DFT results

[r2SCAN] Zr3O (R-3c), +3% biaxial strain in the (11-20) plane, other dimensions held: mean distance to the nearest neighbour = 2.301 Å, shortest distance from Zr to its first shell of neighbours = 2.289 Å, longest distance from Zr to its first shell of neighbours = 2.339 Å